{"compound": "IrAu3", "space_group": "I4/mmm, #139", "system": "on the lattice of IrPt3", "method": "PBEsol", "density of states within about 0.2 eV of the Fermi level [states/eV per atom]": 0.967, "mean Fermi velocity [10⁵ m/s]": 3.237, "Drude plasma energy (mean over directions) [eV]": 5.363, "Drude plasma energy (in the basal plane) [eV]": 5.663, "Drude plasma energy (along c) [eV]": 4.705, "resistivity times mean free path, ρλ (mean over directions) [10⁻¹⁶ Ω m²]": 8.557}
{"compound": "Ti2SSe3", "space_group": "Pm, #6", "method": "BEEF-vdW", "density of states within about 0.2 eV of the Fermi level [states/eV per atom]": 0.246}
{"compound": "Hf4AuC2S", "space_group": "P-6m2, #187", "method": "HSE06", "density of states within about 0.2 eV of the Fermi level [states/eV per atom]": 0.423}
{"compound": "TaZrN", "space_group": "P4/nmm, #129", "system": "on the lattice of TaMoN", "method": "PBEsol", "density of states within about 0.2 eV of the Fermi level [states/eV per atom]": 0.661}
{"compound": "LaZnGa", "space_group": "P63/mmc, #194", "method": "vdW-DF3-opt1", "density of states within about 0.2 eV of the Fermi level [states/eV per atom]": 0.742}
{"compound": "CdSn2As2", "space_group": "R-3m", "system": "+3% shear strain between [11-20] and [1-100]", "method": "r²SCAN", "density of states within about 0.2 eV of the Fermi level [states/eV per atom]": 0.265, "energy relative to the unstrained cell [meV/atom]": 1.943, "shear stress [GPa]": 0.884}
{"compound": "LaCu2HgSi", "space_group": "I4mm, #107", "method": "optB86b-vdW", "density of states within about 0.2 eV of the Fermi level [states/eV per atom]": 0.493}
{"compound": "Sc2CoIn", "space_group": "P4/mmm", "system": "-1.5% biaxial strain in the (100) plane", "method": "r²SCAN", "density of states within about 0.2 eV of the Fermi level [states/eV per atom]": 0.419, "mean Fermi velocity [10⁵ m/s]": 4.708, "spin polarisation near the Fermi level [%]": 0.15, "largest spin moment on one atom [μB]": 1.546, "energy relative to the unstrained cell [meV/atom]": 4.500, "mean in-plane stress, positive in tension [GPa]": -2.591}
{"compound": "TiAgAu", "space_group": "I4mm, #107", "system": "on the lattice of TiPtAu", "method": "rev-vdW-DF2", "density of states within about 0.2 eV of the Fermi level [states/eV per atom]": 0.605, "mean Fermi velocity [10⁵ m/s]": 2.224, "spin polarisation near the Fermi level [%]": 24.86, "largest spin moment on one atom [μB]": 0.304}
{"compound": "HfZr2", "space_group": "P6/mmm, #191", "method": "SOGGA", "density of states within about 0.2 eV of the Fermi level [states/eV per atom]": 0.762, "mean Fermi velocity [10⁵ m/s]": 3.813}
{"compound": "CaLiAs", "space_group": "I4/mmm, #139", "method": "PBEsol+D3(BJ)", "density of states within about 0.2 eV of the Fermi level [states/eV per atom]": 0.192}
{"compound": "IrSnSe4", "space_group": "C2/m, #12", "system": "-1.6% biaxial strain in the (100) plane", "method": "rVV10", "density of states within about 0.2 eV of the Fermi level [states/eV per atom]": 0.685, "energy relative to the unstrained cell [meV/atom]": 5.378, "mean in-plane stress, positive in tension [GPa]": -2.211}
{"compound": "LaZrNi2Ge2", "space_group": "P-3m1, #164", "method": "HSE06", "density of states within about 0.2 eV of the Fermi level [states/eV per atom]": 0.343, "shear modulus (Hill average) [GPa]": 66.57, "Young's modulus (Hill average) [GPa]": 167.8, "elastic constant C11 [GPa]": 234.9, "elastic constant C12 [GPa]": 80.83, "elastic constant C13 [GPa]": 62.10}
{"compound": "hcp Rh", "space_group": "P63/mmc", "system": "at 12 GPa", "method": "PBEsol+SOC", "density of states within about 0.2 eV of the Fermi level [states/eV per atom]": 1.555}
{"compound": "Sn5C2Ge3", "space_group": "R3m", "system": "at 4 GPa", "method": "PBEsol", "density of states within about 0.2 eV of the Fermi level [states/eV per atom]": 0.178}
{"compound": "LaRh2Zn4", "space_group": "I4/mmm", "method": "PBEsol", "density of states within about 0.2 eV of the Fermi level [states/eV per atom]": 0.539, "shear modulus (Hill average) [GPa]": 43.29, "Young's modulus (Hill average) [GPa]": 116.9, "elastic constant C11 [GPa]": 192.2, "elastic constant C12 [GPa]": 124.9, "elastic constant C13 [GPa]": 72.76}
{"compound": "Nb3Sn", "space_group": "Pm-3n, #223", "system": "on the lattice of Mo3Sn", "method": "HSE06", "density of states within about 0.2 eV of the Fermi level [states/eV per atom]": 1.137}
{"compound": "HfNiSi4", "space_group": "R-3m, #166", "method": "WC", "remark": "doubtful: the average over energy may be far from the value at the Fermi level itself, and can even change the other way", "density of states within about 0.2 eV of the Fermi level [states/eV per atom]": 0.343}
{"compound": "Ti6PdAg", "space_group": "Pm-3, #200", "method": "MS2", "density of states within about 0.2 eV of the Fermi level [states/eV per atom]": 1.220}
{"compound": "Zr3Se4Te2", "space_group": "P-3m1", "method": "rev-vdW-DF2", "density of states within about 0.2 eV of the Fermi level [states/eV per atom]": 0.235}
{"compound": "SrPdZn2In", "space_group": "Imm2, #44", "method": "r2SCAN+SOC", "density of states within about 0.2 eV of the Fermi level [states/eV per atom]": 0.508}
{"compound": "Cd4SnS5", "space_group": "I4/mmm, #139", "method": "LDA", "density of states within about 0.2 eV of the Fermi level [states/eV per atom]": 0.143}
{"compound": "ZrVRu2", "space_group": "P4/mmm", "method": "SCAN+rVV10", "density of states within about 0.2 eV of the Fermi level [states/eV per atom]": 1.091, "mean Fermi velocity [10⁵ m/s]": 2.464}
{"compound": "Ca2SbPtN2", "space_group": "Pmmm, #47", "method": "PBEsol", "density of states within about 0.2 eV of the Fermi level [states/eV per atom]": 0.346, "shear modulus (Hill average) [GPa]": 36.52, "Young's modulus (Hill average) [GPa]": 96.21, "Drude plasma energy (mean over directions) [eV]": 4.753, "resistivity times mean free path, ρλ (mean over directions) [10⁻¹⁶ Ω m²]": 15.67, "Poisson's ratio (Hill average)": 0.317}